[PBE+D3(BJ)] β-H2CdO2, under biaxial strain of -2.4% in the (0001) plane, other dimensions fixed (remark: doubtful): shortest distance from H to its first shell of neighbours = 0.983 Å, longest distance from H to its first shell of neighbours = 0.983 Å